DFT results

With ωB97X-D3(BJ), we obtain for the transition state of the gas-phase protolysis SiH2Cl2 + CH3C(O)OH → SiH2ClOC(CH3)(O) + HCl (singlet path) a Si-Cl distance (breaking bond) of 2.26 Å, a Si-Cl Mayer bond order (breaking bond) of 0.79, a H-O distance (breaking bond) of 1.01 Å, a H-O Mayer bond order (breaking bond) of 0.83, a Si-O distance (forming bond) of 1.89 Å and a Si-O Mayer bond order (forming bond) of 0.62.
With ωB97X-D3(BJ), we obtain for the product complex for the gas-phase ligand-exchange reaction RhH2Cl + SiH4 → RhH3 + SiH3Cl (spin singlet) a Si-Cl distance (bond that the reaction forms) of 2.05 Å and a Si-Cl Mayer bond order (bond that the reaction forms) of 1.17.
Calculations on the gas-phase addition Mo((CH3)3CN)2Cl2 + SiH2Cl2 → Mo(SiH2ClNC(CH3)3)((CH3)3CN)Cl3 with ωB97X-D3(BJ) yield a Si-Cl distance (broken bond, in the product) of 4.06 Å, a Si-Cl Mayer bond order (broken bond, in the product) of 0.00, a Mo-Cl distance (new bond in the product) of 2.37 Å, a Mo-Cl Mayer bond order (new bond in the product) of 1.07, a Si-N distance (new bond in the product) of 1.74 Å and a Si-N Mayer bond order (new bond in the product) of 0.96.
With ωB97X-D3(BJ), we obtain for the gas-phase ligand exchange SiHCl3 + In(CH3)3 → SiHCl2CH3 + In(CH3)2Cl a Si-Cl distance (reacting bond in the first reactant) of 2.03 Å, a Si-Cl Mayer bond order (reacting bond in the first reactant) of 1.22, a Hirshfeld charge on the Si in the first reactant of 0.35 e, a In-C distance (reacting bond in the second reactant) of 2.15 Å, a In-C Mayer bond order (reacting bond in the second reactant) of 1.03 and a Hirshfeld charge on the In in the second reactant of 0.60 e.